Computed values

[ωB97M-V//ωB97X-D3(BJ)] gaseous GeCl2(OMe), name: dichloro(methoxo)germanium: contribution of chlorine 3p atomic orbitals to the molecular orbital that loses an electron on vertical ionization = 30 %, contribution of germanium 4s atomic orbitals to the molecular orbital that loses an electron on vertical ionization = 24 %, contribution of germanium 4p atomic orbitals to the molecular orbital that loses an electron on vertical ionization = 24 %, contribution of oxygen 2p atomic orbitals to the molecular orbital that loses an electron on vertical ionization = 15 %, portion of the vertically ionised orbital falling outside the shells occupied in the free atoms = 4 %, hole-orbital RMS radius (vertical ionisation) = 1.9 angstrom